Calculated properties

orthorhombic In2Ga2Te3S in Fmm2 was studied in MACE-MPA-0 (machine-learned potential) (remark: doubtful: the cell and its end members may not have kept one structure), where its energy of mixing from InGaTe2 and InGaS2 in the I4/mcm structure equals 10.50 meV/atom.

InGaTeS in Ima2 was studied in DFT (PBEsol) (remark: doubtful: the cell and its end members may not have kept one structure), where its energy of mixing from InGaTe2 and InGaS2 in the I4/mcm structure equals 24.33 meV/atom.